Computed values

crystal; case; functional; C_Q(¹⁴N) [MHz]; Voronoi atomic spin population ρ [electrons]
wurtzite AlN; zirconium–zirconium complex (Zr_Al–Zr_Al), charge -1, spin 1/2, about Cs symmetry, nucleus: N with 3 Al at 1.87 to 1.88 Å and 2 Zr at 2.17 to 2.62 Å, 2.62 Å from the atom with the most spin; r²SCAN on HSE06 geometries; -1.01; 0.047
hexagonal GaN; manganese–lithium complex (Mn_Ga–Li_Ga), charge 0, spin 1, about Cs symmetry, nucleus: N with 1 Mn at 1.71 Å, 2 Ga at 2.00 Å and 1 Li at 2.27 Å, 1.71 Å from the atom with the most spin; r²SCAN on HSE06 geometries; 0.98; -0.009